Computed values

Task: estimate the HSE06 result for HfTi₂GeO₈ [Immm].
Answer: volume per atom 10.6 Å³ per atom